When an F atom (bonded to Cl; one of 2 alike) of intact adsorbed ClF3 on amorphous HfO2 with 6.7 OH per nm² (coverage 0.84 per nm²) is calculated with HSE06 ΔSCF on r²SCAN+rVV10 geometries (remark: not checked against measurements; one small patch, and a learned potential made the glass; at best metastable, as a reacted form is lower; less sure, as electrons probably drifted into a level that the hole pulls down), the core-level F 1s binding-energy shift (relative to F bonded to Cl in gaseous ClF3, a mean over 2 such atoms) is -5.03 eV.

We ran HSE06 ΔSCF on r²SCAN geometries on Na on Ca's site next to interstitial H in CaF2 in Fm-3m (charge 0, atom: F with 1 H at 1.13 Å, 1 F at 2.26 Å, 3 Ca at 2.48 to 2.52 Å and 1 Na at 2.54 Å, 1.1 Å from the defect) (remark: such values missed their lab check, which had only other elements) and found that its core-level F 1s binding-energy shift (relative to the perfect crystal) is 1.91 eV.

When an F atom (bonded to C; one of 2 alike) of intact adsorbed CF2 on clean AlN(10$\bar{1}$0) (surface concentration Γ = 1.08 nm⁻²) is calculated with HSE06 ΔSCF on r²SCAN+rVV10 geometries (remark: not checked against measurements; at best metastable, as a reacted form is lower), the core-level F 1s binding-energy shift (relative to F bonded to C in gaseous CF2) is -4.86 eV.

We ran HSE06 ΔSCF on r²SCAN geometries on a vacancy–F defect pair (VHf–FO) in hafnium silicate in I4$_{1}$/amd (charge -1, atom: F with 1 Si at 1.62 Å and 1 Hf at 2.43 Å, part of the defect) (remark: such values missed their lab check, which had only other elements) and found that its core-level F 1s binding-energy shift (relative to F on O's site at charge +1) is -1.79 eV.

When an F atom (in F5W; bonded to W; accepting 2 H bonds from O; one of 5 alike) of reacted WF6 (split into F5OW (with O from the slab, with no bond to the surface) and F (on Mg)) on hydroxylated MgO(111) surface with 13.1 bridging OH groups per nm² (surface concentration Γ = 1.09 nm⁻²) is calculated with HSE06 ΔSCF on r²SCAN+rVV10 geometries (remark: not checked against measurements; other products may be lower), the core-level F 1s binding-energy shift (relative to F bonded to W in gaseous WF6) is -5.58 eV.

When an F atom (bonded to C) of intact adsorbed CF on Ru(0001), with a full layer of H in fcc hollows (coverage 0.99 per nm²) is calculated with PBEsol ΔSCF on r²SCAN+rVV10 geometries (remark: not checked against measurements; at best metastable, as a reacted form is lower; a bond of the surface opens), the core-level F 1s binding-energy shift (relative to F bonded to H in gaseous HF, after adding the adsorbate-free surface's work function) is -3.26 eV.